First-principles data

Formula; Symmetry; System; Functional; Remark; Calculated band gap [eV]; measured
Sr₂BiSbO₆; R-3; -; LDA; -; 2.4; -
HgTe; F-43m; +1% uniaxial strain along [111]; rSCAN; -; 0.0; unstrained HgTe (zincblende, F-43m): band gap = 0.0 eV (298 K, zero-gap, direct)
Fe₃Al₂Si; P4/mmm; -; PBEsol; doubtful: it relaxed to a cell whose proportions differ from the given one's by over 8%; 0.0; -
SnMoS4; Cm; +4.5% biaxial strain in the (100) plane, other dimensions held; TM; -; 0.0; -